First-principles data

1. HoCoSi (Pnma): GGA-PBEsol (remark: 4f moments left out) total magnetic moment per atom 0.00 μB/atom
2. rhombohedral Mo16S31 (R3m), gap: HSE06, wavelength: 589, thickness: 500: an independent-particle absorption spectrum (r²SCAN+rVV10, shifted to HSE06's gap) calculated absorption onset offset E_onset − Eg 0.10 eV, refractive index n (λ = 589 nm) 4.04, birefringence value (Δn) at λ = 589 nm 1.294